First-principles data

am-InGaZnO4, Zn atom (bonded to 5 O; 2.49 Å from the defect) at interstitial H (charge -1; as a hydroxyl; nearest metals Zn at 2.4 Å, Ga at 2.4 Å, Zn at 2.5 Å, In at 2.7 Å and In at 2.8 Å); DFT (r2SCAN) (remark: such values missed their lab check; a learned potential made the glass; metals trap two of the electrons, and in HSE06 such forms are almost never as stable as charge +1); quadrupole coupling C_Q of ⁶⁷Zn: -9.3 MHz; field-gradient asymmetry η: 0.36
fluorinated β-Ga2O3(010), with 11.6 F per nm², reaction Ga* + 3 F* + 2 Hacac(g) → Ga vacancy + GaF(acac)2(g) + 2 HF(g) at a top Ga atom (originally bonded to 3 F and 2 O), 1.37 nm² cell; r2SCAN+rVV10 (remark: this method missed its lab check on which materials etch; the surface is metastable, as it has a lower form); overall reaction energy per atom removed: 3.84 eV
an isolated pair of neutral Ga and Sn atoms, lowest electronic state found, head-on collision, by centre-of-mass energy; scalar-relativistic LDA (remark: not checked against measurements); distance of closest approach (at 1 eV): 1.887 Å; distance of closest approach (at 3 eV): 1.784 Å; distance of closest approach (at 10 eV): 1.595 Å; distance of closest approach (at 30 eV): 1.369 Å; distance of closest approach (at 100 eV): 1.109 Å; distance of closest approach (at 300 eV): 0.882 Å
4H-SiC in P63mc, F on C's site, 4H polytype, hexagonal (h) C site, charge +1, F relaxed off the site, no free-carrier scattering, 1e20 defects/cm³; PBEsol (partly with r2SCAN force constants) + T-matrix and Boltzmann transport (remark: the same calculation in r2SCAN missed its lab check on dopants that give free carriers; from a small supercell, whose images affect the defect strongly; rough, as an atom is too loosely held to be harmonic); mean phonon-defect scattering rate from the mass change alone (2 THz): 0.0051 ns⁻¹; mean phonon-defect scattering rate from the mass change alone (3 THz): 0.026 ns⁻¹; mean phonon-defect scattering rate from the mass change alone (4 THz): 0.088 ns⁻¹; mean phonon-defect scattering rate from the mass change alone (6 THz): 0.55 ns⁻¹; mean phonon-defect scattering rate from the mass change alone (8 THz): 3.2 ns⁻¹; mean phonon-defect scattering rate from the mass change alone (12 THz): 2.3 ns⁻¹
H-terminated Si(100)-(2×1) (one H per dimer atom), etch step (*Si)2(*SiH)SnF + HF(g) → (*Si)2SnF2 + *SiH2 (HF breaking the Sn-Si dimer bond; Sn in place of the reacting Si atom), simulation cell of 1.18 nm²; RPBE//r2SCAN+rVV10 (remark: not checked against measurements); adsorption energy before reaction (negative if bound): -0.25 eV; reaction energy (from the separated reactants to the product): -0.07 eV
scission of the bond to H in gaseous CHF=CH yielding CHFC, parent molecule: 2-fluorovinyl radical; r2SCAN-D4//ωB97X-D3(BJ) (remark: not checked against measurements); bond dissociation energy at 0 K: 4.39 eV
bare WC(0001), ending in W, reaction MoCl5 → MoCl4* + Cl* at a full inhibitor layer of aniline (bound by aniline → C6H6N* + ½ H2; 3.4 per nm²), less one molecule per cell,, surface cell area 0.88 nm², p = 10 Pa; transition-state theory on rev-vdW-DF2//r2SCAN+rVV10 (remark: not checked against measurements; from a constrained structure, not a true saddle; the product can fall back, so it assumes a further step that takes 1 s; the true top may be higher; with estimated vibrations); log10 of the net rate per site in s⁻¹, ignoring competing reactions (250 °C): -3.3; log10 of the net rate per site in s⁻¹, ignoring competing reactions (400 °C): -2.5; log10 of the net rate per site in s⁻¹, ignoring competing reactions (550 °C): -2.1
TiN(001)/amorphous SiO2/TiN(001) with an excess of 1.7 O atoms nm⁻², O atom (bonded to 1 Si at 1.60 Å and 1 Ti at 1.88 Å with an angle of 142°; 1.9 Å into the amorphous SiO2 from the electrode's outer plane) in a stack; PBEsol ΔSCF on r2SCAN geometries (remark: atoms' shifts narrowly missed their lab check; one small model of the interface; the oxide's binding energies are probably too high); core-level O 1s binding energy (from the Fermi level, calibrated to one measured line): 530.53 eV
free-standing Hf0.5Zr0.5O2 slab (parent phase: tetragonal P42/nmc, orientation: (112), cation layers: 8), indexed on a 3.6 × 3.6 × 5.2 Å cell, Hf and Zr in alternate planes, with 1 × (3 O replaced by 2 N) on each face per 37 Å² cell; r2SCAN on r2SCAN+rVV10 geometries (remark: not checked against measurements; it may have no barrier to the lower form; only metastable); surface energy (mean of both faces, relative to the crystal and free NH3 and H2O at 0 K): 3.62 J/m2; energy relative to the bulk monoclinic (P21/c) phase and free NH3 and H2O at 0 K: 1151.3 meV per cation; magnitude of the difference between its faces' vacuum levels: 0.08 eV
aqueous oxidation of the Si-Si bond of SiH3-SiH3 (a cluster model of silicon) by H2O2 with H3O⁺, 3 additional explicit water molecules, 1 M preassociated etchant, single-step oxidation; ωB97M-V/C-PCM//B3LYP-D4 (remark: this method missed its lab check; the change with temperature is unreliable); log10 of the Eyring rate per bond in s⁻¹ (80 °C, 1 mol/L of preassociated etchant): -7.2
α-quartz silicon dioxide, Mg atom occupying a Si lattice site, spin-polarized, total moment 0 μB at charge state 0 and 1 μB at charge state -1; DFT (r2SCAN) (remark: it has rearranged away from the named sites; the spin is unsure; a lower electronic state was found; one vibration describes it poorly; such values missed their lab check); Huang Rhys factor (charge 0, from the geometry of charge -1): 9.9; effective phonon energy (charge 0, along the 0/-1 configuration coordinate): 41 meV; Huang Rhys factor (charge -1, from the geometry of charge 0): 160; effective phonon energy (charge -1, along the 0/-1 configuration coordinate): 33 meV
SiMe3F adsorbed on amorphous HfO2 with 6.7 OH per nm², adsorbed without dissociation, 0.84/nm²; r2SCAN+rVV10 (remark: one small patch, and a learned potential made the glass); shortest bond from adsorbate F to surface Hf: 2.36 Å; largest change in Si-F bond length on adsorption: 0.045 Å
aluminum nitride, Pd interstitial; DFT (r2SCAN) (remark: the spin is unsure; a lower state may be missing); local moment on the Pd atom (charge +3, in its PAW sphere): 0.34 μB; local moment on the Pd atom (charge +2, in its PAW sphere): 0.90 μB; local moment on the Pd atom (charge +1, in its PAW sphere): 0.51 μB
the reaction SiClCH3* → CH3* + SiCl* on Si-terminated TiSi(210) (axes b < c < a); harmonic transition-state theory on rev-vdW-DF2 (remark: this method missed its lab check on barriers); log10 of the forward rate constant in s⁻¹ (200 °C): 0.5; log10 of the forward rate constant in s⁻¹ (300 °C): 2.7; log10 of the forward rate constant in s⁻¹ (400 °C): 4.2; log10 of the backward rate constant in s⁻¹ (300 °C, per site at unit coverages): 8.9
gas-phase reaction BF → B + F; PBE0-D3(BJ) (remark: not checked against measurements); bond dissociation enthalpy at 298 K: 744.1 kJ/mol; reaction entropy at 298 K and 1 bar: 112 J/(mol K)
bare Ru(0001), Sn atom (bonded to 3 Ru of the surface) of reacted SnCl4 (split into Sn (on Ru) and 4 × Cl (on Ru)), coverage 0.99 per nm²; RPBE ΔSCF on r2SCAN+rVV10 geometries (remark: its lab check passed, but had no case like this; its calibration, in a metal, may not carry over; other products may be lower); core-level Sn 3d5/2 binding energy (from the Fermi level, calibrated to one measured line): 484.52 eV
Si–O bond cleavage in Si(OH)F2-OSiH3 (a cluster model of SiO2) by NH3 in aqueous solution, extra explicit waters: 3, etchant: 1 M, mechanism: associative; r2SCAN-D4/SMD//B3LYP-D4 (remark: this method missed its lab check; the change with temperature is unreliable); log10 of the Eyring rate per bond in s⁻¹ (80 °C, 1 mol/L of etchant): 2.2
Ti at the Σ3(112)[1-10] symmetric tilt GB in fcc Cu, substitutional solute on the Cu site, 6.39 atoms nm⁻²; PBEsol + Landauer transport (remark: the same calculation in r2SCAN missed its lab check on pure metals' clean boundaries; the solute changed the boundary's structure; may not be converged); specific resistance added to the clean boundary's: 0.446 fΩ m²; specific resistance: 0.550 fΩ m²; mean electron reflection probability: 38.3 %; Landauer conductance per area: 0.6965 ×10¹⁵ S/m²
gaseous NbFCl2, name: dichlorofluoroniobium; binary-encounter-Bethe (BEB) theory on Hartree-Fock orbitals with an ωB97M-V threshold (remark: not checked against measurements; Hartree-Fock's electronic state may differ from DFT's); electron-impact ionization rate coefficient (Maxwellian electrons, kT = 2 eV): 2.5e-16 m³/s; electron-impact ionization rate coefficient (Maxwellian electrons, kT = 3 eV): 2e-15 m³/s; electron-impact ionization rate coefficient (Maxwellian electrons, kT = 5 eV): 1.4e-14 m³/s; electron-impact ionization rate coefficient (Maxwellian electrons, kT = 10 eV): 7.4e-14 m³/s
Mo2N in I41/amd, free-standing 0.4 nm thick (001) film, 6 atomic layers, 300 K, current along the more conductive in-plane <100> axis; PBEsol on rescaled r2SCAN geometries (remark: not checked against measurements); ballistic conductance per width: 5.10 G₀/nm; ballistic conductance per cross-sectional area: 1.00 ×10¹⁵ S/m²; ratio to the bulk's ballistic conductance per area: 1.05; ratio to the bulk's conductivity (at the same constant relaxation time): 1.41
zinc telluride, Cd atom occupying a Zn lattice site, 1 × 10²⁰ neutral defects per cubic centimeter; r2SCAN + T-matrix and Boltzmann transport (remark: this method missed its lab check; a lower structure may have been missed; this charge state may not be the stable one); mean phonon-defect scattering rate from the force-constant change alone (0.5 THz): 0.015 ns⁻¹; mean phonon-defect scattering rate from the force-constant change alone (1 THz): 0.74 ns⁻¹; mean phonon-defect scattering rate from the force-constant change alone (1.5 THz): 21 ns⁻¹; mean phonon-defect scattering rate from the force-constant change alone (2 THz): 9.7 ns⁻¹
clean TiN(100), reaction [C6H5N]H* + Ru(EtCp)(dmpd) → [C6H5N]Ru(EtCp)* + Hdmpd (Ru(EtCp)(dmpd) = (2,4-dimethylpentadienyl)(ethylcyclopentadienyl)ruthenium) at a full inhibitor layer of aniline (bound by aniline → C6H6N* + ½ H2; 4.5 per nm²), A = 1.78 nm² per cell; optB88-vdW//r2SCAN+rVV10 (remark: not checked against measurements; from a constrained structure, not a true saddle; its electronic state is in doubt); activation barrier (from the adsorbed state): 7.17 eV
the reaction MoCl5(g) + 5/3 (CH3)3CNH2(g) → Mo(s) + 5/3 CH3C(CH2)CH3(g) + 5/6 N2(g) + 5 HCl(g); r2SCAN+rVV10//rev-vdW-DF2 (remark: this method missed its lab check, putting depositions too far uphill); electronic reaction energy: 3.72 eV; reaction free energy with each gas at 1 bar (200 °C): -0.17 eV; reaction free energy with each gas at 1 bar (300 °C): -0.84 eV; reaction free energy with each gas at 1 bar (400 °C): -1.52 eV
CoAl in Pm-3m, free-standing 1.4 nm thick (110) film, 7 atomic layers; RPBE on rescaled PBEsol geometries (remark: not checked against measurements); excess energy over the bulk crystal (0 K): 0.204 eV/atom; excess energy per nominal surface area (0 K): 1.96 J/m²